Computed values

crystal & case & theory & remark & stable charge across the gap of amorphous In2O3 [e] \\
\hline
C_O-H complex near the a-HfO$_2$/a-In$_2$O$_3$ interface & distance from interface 1 into the amorphous In$_2$O$_3$: 6.4 Å & HISS & one site in one model; shallow levels aren't counted; includes a wider rearrangement of the stack & 7 \\